Simulation summary

Cu2ScGaO4 in P-3m1 by DFT (PBEsol) → formation energy -1.90 eV per atom